DFT results

compound; space group; case; method; remark; ΔEB(Sc 2p) w.r.t. perfect bulk (initial-state approx., 1 atom, 2.1 Å from defect center) [eV]; ΔEB(Sc 2p) w.r.t. perfect bulk (initial-state approx., 1 atom, 2.2 Å from defect center) [eV]; ΔEB(Sc 2p) w.r.t. perfect bulk (initial-state approx., 1 atom, 2.3 Å from defect center) [eV]; ΔEB(Sc 2p) w.r.t. perfect bulk (initial-state approx., 1 atom, 2.6 Å from defect center) [eV]; ΔEB(Sc 2p) w.r.t. perfect bulk (initial-state approx., 1 atom, 3.9 Å from defect center) [eV]; ΔEB(Sc 2p) w.r.t. perfect bulk (initial-state approx., 1 atom, 4.5 Å from defect center) [eV]
cubic Sc2O3; Ia-3; F on O's site, charge -1; r2SCAN; such values missed their lab check, which had only other elements; 0.05; 0.10; 0.08; -1.16; -0.36; -0.39